DFT results

compound, system, theory, remark, result
a-InGaZnO4 model prepared by cooling at 3 K/ps, "Ga atom (bonded to 4 O; to 5 O without the defect; 1.77 Å from the defect) at an O vacancy (charge 0; the missing O was bonded to 1 In, 1 Ga and 2 Zn; nearest metals In at 1.5 Å, Ga at 1.8 Å, Zn at 2.2 Å, Zn at 2.7 Å and Ga at 3.5 Å)", HSE06 on r2SCAN geometries, such values missed their lab check; a learned potential made the glass; includes a lasting rearrangement of the glass, ⁷¹Ga quadrupolar coupling constant C_Q 12.4 MHz
non-crystalline Ga2O3, "Ga atom (bonded to 6 O; 3.57 Å from the defect) at interstitial H (charge -1; as a hydroxyl; nearest metals Ga at 2.5 Å, Ga at 2.5 Å, Ga at 2.6 Å, Ga at 2.7 Å and Ga at 2.7 Å)", r²SCAN, "such values missed their lab check; a learned potential made the glass; metals trap two of the electrons, and in HSE06 such forms are almost never as stable as charge +1; includes a lasting rearrangement of the glass", ⁷¹Ga quadrupolar coupling constant C_Q -7.3 MHz; ηQ 0.78